First-principles data

Task: estimate the r²SCAN-L result for cubic Mn₃V₃Si₂ (space group Pn3̄m) (remark: doubtful: it includes the strain energy of another functional's geometry).
Answer: Mn₃Si–V₃Si mixing energy (Fm3̄m endmembers as reference) 35.34 meV per atom